gaseous MgBr2⁺, doublet, cation of: magnesium dibromide by ωB97X-D3(BJ) -> distance from central Mg to ligand Br 2.361 Å, angle subtended at Mg by two Br atoms 79 °